1. polar Pca2₁ phase of HfO2 with 12.5 cat.% Lu and compensating vacancies on 3.12% of O sites, σ = 0, Hf28Lu4O62 SQS (one configuration), monodomain, direction 1 = longest axis, direction 3 = +P defined from the fluorite structure: DFT (LDA) (remark: not checked against measurements) elastic constant C11 368 GPa, elastic constant C22 400 GPa, elastic constant C33 404 GPa, elastic constant C23 142 GPa, elastic constant C13 132 GPa, elastic constant C12 161 GPa
2. Zn0.67Mg0.33O (wurtzite), Sr content 4.17% of cation sites, stress-free, Zn30Mg16Sr2O48 SQS supercell, one configuration, monodomain: DFT-PBEsol (remark: not checked against measurements) elastic constant C11 187 GPa, elastic constant C12 111 GPa, elastic constant C13 99 GPa, elastic constant C33 172 GPa, elastic constant C44 39 GPa
3. wurtzite Al0.67Sc0.33N with Mg on 4.17% of the cation sites and Si on 4.17% of the cation sites, stress-free, one quasi-random Al28Sc16Si2Mg2N48 cell, single domain: DFT (LDA) (remark: not checked against measurements) elastic constant C11 303 GPa, elastic constant C12 154 GPa, elastic constant C13 140 GPa, elastic constant C33 182 GPa, elastic constant C44 98 GPa
4. wurtzite Al0.75Sc0.25N with Ga on 25% of the cation sites, stress-free, one quasi-random Al24Sc12Ga12N48 cell, single domain: r2SCAN+rVV10 (remark: not checked against measurements) elastic constant C11 321 GPa, elastic constant C12 146 GPa, elastic constant C13 126 GPa, elastic constant C33 263 GPa, elastic constant C44 96 GPa
5. ZnO (wurtzite), Mg content 66.7% of cation sites, single-domain (0001) epitaxial film, -3% biaxial strain, alloy modeled by one Mg32Zn16O48 SQS: DFT-PBEsol (remark: not checked against measurements) elastic constant C11 207 GPa, elastic constant C12 121 GPa, elastic constant C13 101 GPa, elastic constant C33 227 GPa, elastic constant C44 36 GPa
6. polar Pca2₁ phase of HfO2 with 12.5 cat.% Gd and compensating vacancies on 3.12% of O sites, σ = 0, Hf28Gd4O62 SQS (one configuration), monodomain, direction 1 = longest axis, direction 3 = +P defined from the fluorite structure: r2SCAN+rVV10 (remark: not checked against measurements) elastic constant C11 338 GPa, elastic constant C22 380 GPa, elastic constant C33 383 GPa, elastic constant C23 133 GPa, elastic constant C13 116 GPa, elastic constant C12 149 GPa
7. wurtzite GaN with In on 41.7% of the cation sites, stress-free, one quasi-random Ga28In20N48 cell, single domain: DFT-r2SCAN (remark: not checked against measurements) elastic constant C11 287 GPa, elastic constant C12 121 GPa, elastic constant C13 96 GPa, elastic constant C33 310 GPa, elastic constant C44 73 GPa
8. Y-doped ferroelectric ZrO2 (Pca21, 6.25% cation substitution, 1.56% of O sites vacant for charge compensation) with dopants filling adjacent (001) cation planes one after another, cell and ions relaxed to zero stress, Zr30Y2O63 cell, single-domain state, 1 along the long axis, 3 along P measured from the fluorite phase: DFT-PBEsol (remark: not checked against measurements) elastic constant C11 334 GPa, elastic constant C22 384 GPa, elastic constant C33 384 GPa, elastic constant C23 135 GPa, elastic constant C13 110 GPa, elastic constant C12 142 GPa